Simulation summary

r2SCAN gives C3Si2Ta [I-4m2, #119] an electronic density of states near the Fermi level (within about 0.2 eV) of 0.364 states/eV per atom, a direction-averaged ωp of 3.506 eV, an in-plane Drude plasma frequency of 3.998 eV, an unscreened plasma frequency along c of 2.214 eV, an orientationally averaged ρλ figure of merit of 16.20 10⁻¹⁶ Ω m² and a resistivity–mean free path product in the basal plane of 12.85 10⁻¹⁶ Ω m².
HSEsol gives InAu2Sb [R-3m] (+0.8% uniaxial strain along [1-100]) a cell volume per atom of 22.2 A^3/atom.
PET-OMAD-S (machine-learned potential) predicts that CsVCl6 [R-3] has a Voigt–Reuss–Hill shear modulus of 5.48 GPa, an isotropic Young's modulus in the Voigt–Reuss–Hill (VRH) scheme of 14.00 GPa, a C11 of 18.22 GPa, a C12 of 5.94 GPa, a C13 of 4.83 GPa and a C33 of 27.85 GPa.
HSE06 gives Ta2Ag [P4/nmm] a cell volume per atom of 17.7 A^3/atom.
HSE06 gives BaILuO6 [P312, #149] (biaxial ε∥ = +2%, (0001) plane) a (0001) out-of-plane strain of -1.968 %.
HSE06 gives F6Na2Sn [P-31m, #162] a theoretical bandgap energy of 7.73 eV.
PBEsol gives Mg3Cd2O5 [C2/m] (on the lattice of Mg3Zn2O5) a theoretical smallest valence-to-conduction band gap at the same k-point of 2.368 eV.
r2SCAN predicts that Al3In2N5 [R-3m, #166] (remark: without LO-TO splitting) has a top zone-centre optical mode of 747 1/cm.
r2SCAN predicts that AlAs2Ga4InSb4 [C2, #5] has an enthalpy of formation of -0.29 eV atom⁻¹.
PBEsol predicts that Mo2V [I4/mmm, #139] (remark: without LO-TO splitting) has a top zone-centre optical mode of 301 1/cm.
AM05+U gives PbTe4Zn3 [P-43m, #215] a min. optical phonon freq. at Γ (imag. as negative) of 32.72 1/cm.
HSE12 gives Al3AsNP [P3m1, #156] (biaxial ε∥ = +0.5%, (11-20) plane) a theoretical smallest valence-to-conduction band gap at the same k-point of 0.416 eV, a strain energy per atom of 0.704 meV/atom and an average of the two in-plane principal stresses (tension taken as positive) of 1.291 GPa.
MACE-MPA-0 (machine-learned potential) gives PPdZn [F-43m, #216] a cell volume per atom of 16.3 A^3/atom.
GW (G₀W₀@r²SCAN) gives CaO2 [C2/c, #15] a theoretical bandgap energy of 6.26 eV.
HSE06 predicts that ScZrMn4 [F-43m] (remark: doubtful) has a min. optical phonon freq. at Γ (imag. as negative) of 54.10 1/cm.
r2SCAN predicts that Ga2O3 [R-3, #148] (P = 6 GPa) has a ΔV/V of -2.984 %.